{"formula": "free-standing (110) slab of polar orthorhombic (Pca21) HfO2 with 8 cation layers", "case": "polar axis [001], F-substituted surfaces, 3 O per 36 Å² on each face exchanged for 2 F apiece", "xc": "r2SCAN on r2SCAN+rVV10 geometries", "remark": "not checked against measurements; it may have no barrier to the lower form; only metastable", "surface formation energy (mean of both faces, relative to the crystal and free HF and H2O at 0 K) [J m⁻²]": -1.04, "energy above the monoclinic bulk (space group P21/c), with HF and H2O referenced to the free molecules at 0 K [meV per cation]": -234.8, "energy of the exchange reaction between the bare film and HF, evolving H2O, per O replaced by 2 F (negative if exothermic) [eV]": -2.174, "abs(E_vac(top face) − E_vac(bottom face)) [eV]": 0.00}
{"formula": "polar orthorhombic (Pca21) Hf0.5Zr0.5O2 with Gd on 12.5% of the cation sites and compensating vacancies on 3.12% of the O sites", "case": "(001) film, -2% biaxial strain, one Hf14Zr14Gd4O62 SQS", "xc": "PBEsol", "remark": "not checked against measurements; 4f levels left out", "calculated VBM–CBM gap (counting any defect levels) [eV]": 3.78}